- tetragonal CaCo4Sn4Ge2 (I-42m): DFT (r2SCAN) N_3d(E_F) of Ca in states/(eV·Ca atom) 0.14, N_3d(E_F) of Co in states/(eV·Co atom) 0.77, N_5s(E_F) of Sn in states/(eV·Sn atom) 0.026, N_5p(E_F) of Sn in states/(eV·Sn atom) 0.18, N_4s(E_F) of Ge in states/(eV·Ge atom) 0.031, N_4p(E_F) of Ge in states/(eV·Ge atom) 0.22